First-principles data

SrSn2Se3 (space group No. 164) by r2SCAN+rVV10 → largest principal effective mass of holes 0.31 m_0, vertical energy spacing from the valence band edge to the next band below 1.82 eV, smallest splitting between the lowest and next conduction bands near the conduction band minimum 1.05 eV, smallest separation ΔE_min to the next band for near-edge hole states 1.59 eV, highest conduction- or valence-band effective mass m* in any direction 0.42 m_0
InGaS3 (space group No. 36) by r2SCAN+rVV10 → largest principal effective mass of holes 2.56 m_0, vertical energy spacing from the valence band edge to the next band below 0.51 eV, smallest splitting between the lowest and next conduction bands near the conduction band minimum 0.52 eV, smallest separation ΔE_min to the next band for near-edge hole states 0.02 eV